At the rVV10 level, orthorhombic Mo1 Sn1 Te4 (#59) shows a volume of 30.5 Å³ per atom.

According to r²SCAN, MgZnS2 (P3m1) (+1% uniaxial strain along [1-100]) has a volume of 21.2 Å³ per atom.

According to r2SCAN+rVV10, orthorhombic Cl1 F1 I2 O4 Tl4 (#42) has a volume of 22.4 Å³ per atom.

At the optB88-vdW level, cubic Ba2 O6 Sn1 Zr1 (#225) (pressure: 6 GPa) shows a volume of 14.2 Å³ per atom.

At the r²SCAN level, trigonal Ag1 Cu3 Pt2 (#156) shows a volume of 13.9 Å³ per atom.

According to rVV10, Ca3Sb2S4Te2 (R-3m) (+0.75% biaxial strain in the (0001) plane) has a volume of 27.2 Å³ per atom.

At the SevenNet-0 (machine-learned potential) level, Al6WO12 (R-3) shows a volume of 9.3 Å³ per atom.

According to r²SCAN, orthorhombic Al3 C2 Ga1 O2 (#42) has a volume of 11.4 Å³ per atom.

According to GGA-PBEsol, tetragonal Ag2 Sr1 Y1 (#123) has a volume of 25.6 Å³ per atom.

At the LDA level, orthorhombic ordered In0.25Al0.75P (#38) (pressure: 3 GPa) shows a volume of 20.4 Å³ per atom.

According to r2SCAN+SOC, tetragonal Ag1 As1 Ga2 Te2 (#119) has a volume of 27.9 Å³ per atom.

At the r2SCAN+D3(BJ) level, tetragonal Li3 P1 Te4 (#121) shows a volume of 28.8 Å³ per atom.